{"compound": "reaction [Pt(NO3)(H2O)3]⁺ + NO3⁻ ⇌ [Pt(NO3)2(H2O)2] + H2O in water", "system": "ligand, in any protonation state: nitrate", "method": "PBE0-D3(BJ)/SMD//B3LYP-D4 with no outer waters", "remark": "the same calculation in ωB97M-V/SMD missed its lab check; the method's mean absolute error on like measurements is 10.0 log units", "log₁₀ K_bind (25 °C)": 3.4}
{"compound": "[In(C5H7O2)(H2O)4]²⁺ + C5H7O2⁻ = [In(C5H7O2)2(H2O)2]⁺ + 2 H2O (aqueous)", "system": "ligand, in any protonation state: acetylacetonate", "method": "ωB97M-V/C-PCM//B3LYP-D4 with no outer waters", "remark": "the same calculation in ωB97M-V/SMD missed its lab check; a structure keeps a stray imaginary mode", "log₁₀ K_bind (25 °C)": 25.5}
{"compound": "the aqueous equilibrium [Ru(C3H4N2)(H2O)5]²⁺ + C3H4N2 ⇌ [Ru(C3H4N2)2(H2O)4]²⁺ + H2O", "system": "ligand, in any protonation state: pyrazole", "method": "ωB97M-V/SMD//B3LYP-D4 with no outer waters", "remark": "this method missed its lab check; the method's mean absolute error on like measurements is 9.3 log units", "log₁₀ K_bind (25 °C)": 8.2, "ΔG°_rxn(25 °C) [kJ/mol]": -46.7}
{"compound": "the aqueous equilibrium [Ag(H2O)4]⁺ + C10H12N2O8⁴⁻ ⇌ [Ag(C10H12N2O8)(H2O)]³⁻ + 3 H2O", "system": "ligand, in any protonation state: ethylenediaminetetraacetate", "method": "r2SCAN-D4/SMD//B3LYP-D4 with 12 explicit outer waters", "remark": "the same calculation in ωB97M-V/SMD missed its lab check; the method's mean absolute error on like measurements is 2.9 log units", "log₁₀ K_bind (25 °C)": 17.9}
{"compound": "reaction [Y(H3SiO4)(H2O)7]²⁺ + H3SiO4⁻ ⇌ [Y(H3SiO4)2(H2O)6]⁺ + H2O in aqueous solution", "system": "ligand, in any protonation state: silicate", "method": "ωB97M-V/SMD//B3LYP-D4 with no outer waters", "remark": "this method missed its lab check; the method's mean absolute error on like measurements is 9.3 log units", "log₁₀ K_bind (25 °C)": 9.7, "ΔG°_rxn(25 °C) [kJ/mol]": -55.6}
{"compound": "substitution of H3SiO4⁻ for H2O in aqueous [Mo(H2O)6]³⁺ to form [Mo(H3SiO4)(H2O)5]²⁺", "system": "ligand, in any protonation state: silicate", "method": "r2SCAN-D4/SMD//B3LYP-D4 with 12 explicit outer waters", "remark": "the same calculation in ωB97M-V/SMD missed its lab check; the method's mean absolute error on like measurements is 2.9 log units", "log₁₀ K_bind (25 °C)": 4.7}
{"compound": "displacement of one H2O from [Zn(C2H3O2)2(H2O)4] by C2H3O2⁻ to yield [Zn(C2H3O2)3(H2O)3]⁻ in water", "system": "ligand, in any protonation state: acetate", "method": "PBE0-D3(BJ)/SMD//B3LYP-D4 with no outer waters", "remark": "the same calculation in ωB97M-V/SMD missed its lab check; the method's mean absolute error on like measurements is 10.0 log units", "log₁₀ K_bind (25 °C)": 3.3}
{"compound": "the aqueous equilibrium [Al(H2O)6]³⁺ + C8H4O4²⁻ ⇌ [Al(C8H4O4)(H2O)4]⁺ + 2 H2O", "system": "ligand, in any protonation state: phthalate", "method": "ωB97M-V/SMD//B3LYP-D4 with 12 explicit outer waters", "remark": "this method missed its lab check; the method's mean absolute error on like measurements is 2.5 log units", "log₁₀ K_bind (25 °C)": 6.1, "ΔG°_rxn(25 °C) [kJ/mol]": -34.9}
{"compound": "aqueous equilibrium [Sc(H2O)7]³⁺ + Br⁻ ⇌ [ScBr(H2O)5]²⁺ + 2 H2O", "method": "PBE0-D3(BJ)/SMD//B3LYP-D4 with no outer waters", "remark": "the same calculation in ωB97M-V/SMD missed its lab check; the method's mean absolute error on like measurements is 10.0 log units", "log₁₀ K_bind (25 °C)": 7.2}
{"compound": "the aqueous equilibrium [Cu(H2O)4]⁺ + C5H10NO2S⁻ ⇌ [Cu(C5H10NO2S)(H2O)2] + 2 H2O", "system": "ligand, in any protonation state: L-methioninate", "method": "PBE0-D3(BJ)/SMD//B3LYP-D4 with 12 explicit outer waters", "remark": "the same calculation in ωB97M-V/SMD missed its lab check; the method's mean absolute error on like measurements is 3.3 log units", "log₁₀ K_bind (25 °C)": 11.1}
{"compound": "the aqueous equilibrium [Mn(C2H4NO2)(H2O)4]⁺ + C2H4NO2⁻ ⇌ [Mn(C2H4NO2)2(H2O)2] + 2 H2O", "system": "ligand, in any protonation state: glycinate", "method": "PBE0-D3(BJ)/SMD//B3LYP-D4 with no outer waters", "remark": "the same calculation in ωB97M-V/SMD missed its lab check; the method's mean absolute error on like measurements is 10.0 log units", "log₁₀ K_bind (25 °C)": 9.2}
{"compound": "[Au(H2O)2]+ + Br- = [AuBr(H2O)] + H2O (aqueous)", "method": "ωB97M-V/SMD//B3LYP-D4 with no outer waters", "remark": "this method missed its lab check; the method's mean absolute error on like measurements is 9.3 log units", "log₁₀ K_bind (25 °C)": 18.5, "ΔG°_rxn(25 °C) [kJ/mol]": -105.4}
{"compound": "the aqueous equilibrium [Pb(H3SiO4)(H2O)3]⁺ + H3SiO4⁻ ⇌ [Pb(H3SiO4)2(H2O)2] + H2O", "system": "ligand, in any protonation state: silicate", "method": "DLPNO-CCSD(T)/CBS//B3LYP-D4 plus ωB97M-V/SMD solvation with no outer waters", "remark": "the same calculation in ωB97M-V/SMD missed its lab check; the method's mean absolute error on like measurements is 9.5 log units", "log₁₀ K_bind (25 °C)": 9.3}
{"compound": "aqueous equilibrium [Y(C3H2O4)(H2O)5]⁺ + C3H2O4²⁻ ⇌ [Y(C3H2O4)2(H2O)5]⁻", "system": "ligand, in any protonation state: malonate", "method": "r2SCAN-D4/SMD//B3LYP-D4 with no outer waters", "remark": "the same calculation in ωB97M-V/SMD missed its lab check; the method's mean absolute error on like measurements is 10.1 log units", "log₁₀ K_bind (25 °C)": 10.7}
{"compound": "[Ce(H2O)8]³⁺(aq) + C2H4NO2⁻(aq) ⇌ [Ce(C2H4NO2)(H2O)6]²⁺(aq) + 2 H2O", "system": "ligand, in any protonation state: acetohydroxamate", "method": "r2SCAN-D4/SMD//B3LYP-D4 with no outer waters", "remark": "the same calculation in ωB97M-V/SMD missed its lab check; the method's mean absolute error on like measurements is 10.1 log units; Ce's f orbital was held fixed, which can move it by several kJ/mol", "log₁₀ K_bind (25 °C)": 16.3}
{"compound": "reaction [Ge(H2O)4]²⁺ + H3SiO4⁻ ⇌ [Ge(H3SiO4)(H2O)3]⁺ + H2O in aqueous solution", "system": "ligand, in any protonation state: silicate", "method": "ωB97M-V/C-PCM//B3LYP-D4 with no outer waters", "remark": "the same calculation in ωB97M-V/SMD missed its lab check", "log₁₀ K_bind (25 °C)": 33.6}